{"compound": "cubic PbTiO3", "space_group": "Pm-3m", "method": "PBEsol", "lattice constant a [Å]": 3.921, "density [g/cm³]": 8.346, "mean distance to the nearest neighbour [Å]": 2.123, "experiment": "a = 3.97 Å (cubic); PbTiO3 (P4mm): density 7.9 g/cm³ (single crystal)"}